DFT results

[HSE03] Zr2TiSiO8 (I-4m2): calculated VBM–CBM gap = 4.93 eV
[DFT-LDA] ZrO2 (zirconia) (P4_2/nmc, No. 137), (100) facet, 9.1 Å thick film: calculated VBM–CBM gap = 2.70 eV [experimental value: bulk ZrO2 (tetragonal, P42/nmc): band gap = 5.8 eV]
[PBE0] HfZrO4 (HZO) (I4_1/a, No. 88): calculated VBM–CBM gap = 6.75 eV
[HSEsol] HfSSe (P2_1/m, No. 11), sheet, number of layers: 2: calculated VBM–CBM gap = 1.30 eV
[DFT-LDA] (0001)-oriented alpha-quartz silica surface, 9.1 Å thick film: calculated VBM–CBM gap = 3.68 eV [experimental value: bulk SiO2 (quartz, P3121): band gap = 9.0 eV (approximate)]
[LDA+SOC] MoSeTe (P6_3mc, No. 186): calculated VBM–CBM gap = 0.51 eV
[HSE06@PBE] Cd3ZnS4 (Pmm2): calculated VBM–CBM gap = 2.09 eV
[r2SCAN+D3(BJ)] (001)-oriented RbBiO2 surface (C2/c, No. 15), 10.1 Å thick film: calculated VBM–CBM gap = 2.41 eV